Calculated properties

Q: What does PET-OMat-S+D3(BJ) (machine-learned potential) give for Cs2TeCl4Br2 (#139) (remark: without LO-TO splitting)?
A: The top zone-centre optical mode is 262 cm^-1.